DFT results

- As1 Ga2 P1 [P3m1, #156], ordered P3m1 structure with 17% unlike-atom pairs: r2SCAN meta-GGA mass per unit volume 4.747 g cm⁻³, average distance from each atom to its closest neighbor 2.390 angstrom, cell length a 3.930 angstrom, c-axis lattice parameter 19.25 angstrom
- Mg6 Se8 Sn1 Zn1 [C2/m, #12], -2% isotropic strain within the (001) plane: DFT (PBE) (remark: doubtful: the gap is so narrow that the bands may be inverted) hole effective mass m$_{h}$* harmonically averaged over directions 0.604 m₀